optB88-vdW+U predicts that Pt_V in scheelite-type lutetium orthovanadate (No. 88) (1 out of 4) has a cell spin magnetic moment of 0.998 Bohr magnetons and a max. atomic spin moment ms of 0.370 Bohr magnetons.

r2SCAN+rVV10 predicts that Zn substituting for Ga (site 4 of 4) in ScGa4Al3N8 (Cm) (1 in 8) (remark: doubtful) has a cell spin magnetic moment of 0.125 Bohr magnetons and a max. atomic spin moment ms of 0.042 Bohr magnetons.

DFT (r2SCAN) predicts that Pd_Ga in wurtzite gallium arsenide (No. 186) (1 out of 18) (remark: doubtful) has a cell spin magnetic moment of 1.074 Bohr magnetons.

r2SCAN+rVV10 gives Ga_Sn in perovskite barium stannate (1 out of 8) (remark: doubtful) a cell spin magnetic moment of 0.000 Bohr magnetons and a max. atomic spin moment ms of 0.000 Bohr magnetons.

DFT (PBEsol) predicts that neutral H_i in CsAgC2 (No. 131) (32-atom supercell) has a cell spin magnetic moment of 1 Bohr magnetons and a max. atomic spin moment ms of 0.177 Bohr magnetons.

DFT (PBEsol) gives neutral Vac_As in BaTiAs2O8 (No. 12) (36-atom supercell) a cell spin magnetic moment of 1 Bohr magnetons and a max. atomic spin moment ms of 0.282 Bohr magnetons.

DFT (r2SCAN) gives Ag_Mn (site 1 of 2) in Mn2FeTaO6 (No. 146) (1 out of 8) a cell spin magnetic moment of 16 Bohr magnetons and a max. atomic spin moment ms of 4.281 Bohr magnetons.

DFT (PBEsol) predicts that Au substituting for Si in Zn2SiO4-V (Imma) (1 in 4) (remark: doubtful: the moment doesn't fit the electron count, so bands are partly filled on this k-mesh) has a cell spin magnetic moment of 0.500 Bohr magnetons and a max. atomic spin moment ms of 0.116 Bohr magnetons.

HSEsol predicts that Fe_Al in Zr2InAl (No. 139) (1 out of 8) (remark: doubtful) has a cell spin magnetic moment of 3.152 Bohr magnetons.

DFT (PBEsol) gives a neutral Cr-on-Ti antisite in Cr2TiO4 (Fddd) (28-atom cell) a cell spin magnetic moment of 2 Bohr magnetons and a max. atomic spin moment ms of 2.841 Bohr magnetons.

DFT (PBEsol) predicts that Hf substituting for Nb (6-fold site) in Ba2Nb2O7 (Cmc21) (1 in 8) (remark: doubtful: it relaxed to a cell whose proportions differ from the given one's by over 8%) has a cell spin magnetic moment of 1 Bohr magnetons and a max. atomic spin moment ms of 0.336 Bohr magnetons.

SCAN gives Pt substituting for Li in NaLi2AsO4 (Pmn21) (25% Pt) (remark: doubtful) a cell spin magnetic moment of 0.200 Bohr magnetons and a max. atomic spin moment ms of 0.141 Bohr magnetons.